First-principles data

With PET-OMAD-S (machine-learned potential), we obtain for HfCl3 in R-3 (remark: doubtful: it includes the strain energy of another functional's geometry) an energy relative to the P-31m structure of 0.48 meV/atom.